DFT results

| compound | symmetry | case | method | donor level below the CBM [eV] | ionization energy of the deepest defect level, measured from the nearer band edge [eV] |
|---|---|---|---|---|---|
| Ag2GeSe2S | Cmc21 | interstitial Ni | r²SCAN+rVV10, against HSE06's band edges | 0.70 | 0.36 |